* Al4GeO8 (C2/m): r2SCAN + spin-orbit coupling r2SCAN gap with the coupling 4.80 eV